Simulation summary

Compound & Space group & Method & Remark & Result \\
\hline
inverse spinel CuGa2O4 & P4_122 & r²SCAN & - & elastic constant C11 368 GPa; elastic constant C12 112 GPa; elastic constant C13 151 GPa; elastic constant C33 225 GPa; elastic constant C44 92.3 GPa; elastic constant C66 45.4 GPa \\
rhombohedral FeScIn2O6 & R3 & r²SCAN+U & - & elastic constant C15 5.2 GPa \\
HgTe & F-43m & r²SCAN+rVV10 & - & Hg 5d PDOS at E_F (states/eV/Hg atom) 0.001; Te 5s PDOS at E_F (states/eV/Te atom) 0.00; Te 5p PDOS at E_F (states/eV/Te atom) 0.008 \\
tetragonal MgInRhO4 & P4_122 & r²SCAN & - & mean net atomic charge of Mg from Bader analysis 1.75 e; mean net atomic charge of In from Bader analysis 1.93 e; mean net atomic charge of Rh from Bader analysis 1.33 e; mean net atomic charge of O from Bader analysis -1.25 e \\
orthorhombic BaCaCuGe2Si & Fmmm & r²SCAN & - & plasma frequency 1.78 eV; root-mean-square Fermi velocity 4.33 ×10⁵ m/s; electrical resistivity times electron MFP 69.3 ×10⁻¹⁶ Ω m²; lowest Drude plasma frequency 1.39 eV; ħω_p (max) 2.04 eV; resistivity–mean free path product along the best axis 53.1 ×10⁻¹⁶ Ω m² \\
cubic Cs2NaCrCl6 & Fm-3m & r²SCAN+U+rVV10 & - & max. NQR freq. (Cl) 12.4 MHz \\
tetragonal In2S3 & I4_1md & r²SCAN+rVV10 & - & mean net atomic charge of In from Bader analysis 1.31 e; mean net atomic charge of S from Bader analysis -0.87 e \\
hexagonal Ti3Zn4 & P6_3/m & r²SCAN & - & Ti 3d PDOS at E_F (states/eV/Ti atom) 0.92; Zn 3d PDOS at E_F (states/eV/Zn atom) 0.014 \\
tetragonal Rb4AuBrCl2 & I4/mmm & r²SCAN+rVV10 & - & E(VB) − E(VB−1) 1.00 eV \\
monoclinic K2NaErCl6 & P2_1/c & r²SCAN+rVV10 & 4f levels left out & distance to the convex hull 5 meV/atom; theoretical density 2.95 g cm⁻³ \\
tetragonal CaBi2F8 & I4/mmm & r²SCAN & - & calculated direct band gap with SOC 3.94 eV \\
RbAg3Cd(CN)6 & P312 & r²SCAN shifted to the HSE06 gap & - & RI (long-wavelength limit) 1.72; high-frequency dielectric constant ε_∞ 2.94; optical constant n at 589 nm 1.76; double refraction at long wavelengths 0.115; birefringence at 589 nm 0.101; V_d 20 \\